HISS gives a C dangling bond (backed by three Si) with added F near the interface of SiO2 on the polar faces of 4H-SiC (model 3) (0.9 Å into the 4H-SiC from interface 2, the C face, (000-1), of 4H-SiC against SiO2) (remark: one site in one model; the site was built around H, so may be tight; a lower structure may be missing; a nearby site is lower; a lower state of another sort isn't counted; includes a wider rearrangement of the stack; not checked against measurements) a binding energy (positive if bound) relative to a free F atom (Fermi level at the CBM of 4H-SiC) of 2.81 eV. HISS predicts that oxygen vacancy with incorporated fluorine near the interface between amorphous Al2O3 and the amorphous InGaZn4O7 beneath it (within non-crystalline Al2O3, 0.7 Å from interface no. 1) (remark: one site in one model; includes a wider rearrangement of the stack; a lower structure may be missing; not checked against measurements) has a binding energy (positive if bound) relative to a free F atom (Fermi level at the VBM of amorphous InGaZn4O7) of 2.43 eV, a binding energy (positive if bound) relative to a free F atom (Fermi level at mid-gap of amorphous InGaZn4O7) of 4.13 eV and a binding energy (positive if bound) relative to a free F atom (Fermi level at the CBM of amorphous InGaZn4O7) of 5.83 eV. r2SCAN gives Al on Ga's site with added F near the interface of amorphous SiO2 on amorphous InGaZnO4 (model 2) (6.4 Å into the amorphous InGaZnO4 from interface 1) (remark: one site in one model; the passivant doesn't stay bonded at the defect; not checked against measurements) a binding energy (positive if bound) relative to a free F atom (Fermi level at mid-gap of amorphous InGaZnO4) of 2.80 eV and a binding energy (positive if bound) relative to a free F atom (Fermi level at the CBM of amorphous InGaZnO4) of 3.55 eV. r2SCAN predicts that an As dangling bond (back-bonded to two Ga and one In) with added F near the Al2O3/In0.5Ga0.5As(110) interface (1.0 Å inside In0.5Ga0.5As from its lower (110) interface with Al2O3 (interface 2)) (remark: one site in one model; the site was built around H, so may be tight; a lower structure may be missing; the passivant doesn't stay bonded at the defect; the defect moves or rebonds away from this site; its depth differs with its charge; not checked against measurements) has a binding energy (positive if bound) relative to a free F atom (charge -1 before and after) of 3.35 eV and a binding energy (positive if bound) relative to a free F atom (Fermi level at the VBM of In0.5Ga0.5As) of 3.35 eV. HSE06 gives an O vacancy with added F near the interface of amorphous HfO2 on amorphous InGa3Zn2O8 (0.7 Å into the amorphous InGa3Zn2O8 from interface 2) (remark: one site in one model; not checked against measurements) a binding energy (positive if bound) relative to a free F atom (charge +1 before and after) of 6.11 eV. HISS gives oxygen vacancy with incorporated fluorine near the interface between amorphous HfO2 and the amorphous In2O3 beneath it (within non-crystalline HfO2, 0.0 Å from interface no. 1) (remark: one site in one model; a lower structure may be missing; not checked against measurements) a binding energy (positive if bound) relative to a free F atom (Fermi level at the VBM of amorphous In2O3) of 2.63 eV, a binding energy (positive if bound) relative to a free F atom (Fermi level at mid-gap of amorphous In2O3) of 4.11 eV and a binding energy (positive if bound) relative to a free F atom (Fermi level at the CBM of amorphous In2O3) of 5.59 eV. HISS predicts that a regular Si-Si bond with added F near the interface of Si4O5N2 on Si(001) (located in Si, interface 1 at a distance of 1.0 Å) (remark: one site in one model; not checked against measurements) has a binding energy (positive if bound) relative to a free F atom (Fermi level at the VBM of Si) of 5.23 eV and a binding energy (positive if bound) relative to a free F atom (Fermi level at mid-gap of Si) of 4.53 eV. r2SCAN gives an O vacancy with added F near the interface of amorphous Al2O3 on amorphous In3GaZn2O8 (2.2 Å into the amorphous Al2O3 from interface 1) (remark: one site in one model; a nearby site is lower; a lower state of another sort isn't counted; a lower structure may be missing; not checked against measurements) a binding energy (positive if bound) relative to a free F atom (Fermi level at the VBM of amorphous In3GaZn2O8) of 4.55 eV, a binding energy (positive if bound) relative to a free F atom (Fermi level at mid-gap of amorphous In3GaZn2O8) of 5.14 eV and a binding energy (positive if bound) relative to a free F atom (Fermi level at the CBM of amorphous In3GaZn2O8) of 5.73 eV. r2SCAN gives oxygen vacancy with incorporated fluorine near the interface between amorphous Al2O3 and the amorphous SiO2 beneath it (within non-crystalline Al2O3, 0.6 Å from interface no. 1) (remark: one site in one model; includes a wider rearrangement of the stack; an unsure charge correction; not checked against measurements) a binding energy (positive if bound) relative to a free F atom (charge +1 before and after) of 7.30 eV and a binding energy (positive if bound) relative to a free F atom (Fermi level at mid-gap of amorphous Al2O3) of 6.37 eV. r2SCAN predicts that substitutional nitrogen (N_O) with additional fluorine near the a-Al2O3/a-InGaZnO4 heterointerface (within non-crystalline InGaZnO4, 0.2 Å from interface no. 1) (remark: one site in one model; not checked against measurements) has a binding energy (positive if bound) relative to a free F atom (charge 0 before and after) of 2.77 eV and a binding energy (positive if bound) relative to a free F atom (charge -1 before and after) of 2.67 eV. HSE06 predicts that oxygen vacancy with incorporated fluorine near the interface between amorphous HfO2 and the amorphous SiO2 beneath it (within non-crystalline HfO2, 0.3 Å from interface no. 1) (remark: one site in one model; its depth differs with its charge; not checked against measurements) has a binding energy (positive if bound) relative to a free F atom (charge +1 before and after) of 6.88 eV. HSE06 gives a Si dangling bond (backed by three Si, a centre of the Pb family) with added F near the interface of model 3 of the SiO2/Si(001) interface (located in Si, interface 1 at a distance of 0.9 Å) (remark: one site in one model; the site was built around H, so may be tight; a lower structure may be missing; not checked against measurements) a binding energy (positive if bound) relative to a free F atom (charge 0 before and after) of 5.61 eV, a binding energy (positive if bound) relative to a free F atom (Fermi level at the VBM of Si) of 5.61 eV, a binding energy (positive if bound) relative to a free F atom (Fermi level at mid-gap of Si) of 5.61 eV and a binding energy (positive if bound) relative to a free F atom (Fermi level at the CBM of Si) of 5.33 eV.